Calculated properties

With DFT (PBEsol), we obtain for FeMnTiV (P4mm) a lattice constant a of 2.871 Å, a lattice constant c of 5.772 Å, a density of 7.314 g/cm³, a mean distance to the nearest neighbour of 2.469 Å and a mean distance from Fe to its 14 nearest neighbours of 2.661 Å.

Calculations on FeSi-type GeRu(001) (7.3 Å slab) with PET-OMAD-S (machine-learned potential) yield a surface energy of 1.9 J/m².

With PBE+D3(BJ), we obtain for O-site Cl (Cl_{O}) in sinoite (N2OSi2) (1 in every 6 substituted) (remark: doubtful: it includes the strain energy of another functional's geometry) a substitution energy of 6.1 eV.

Calculations on ordered In0.2Ga0.4Al0.4As (Cm) with DFT (PBE) yield a shortest distance between two atoms of 2.477 Å.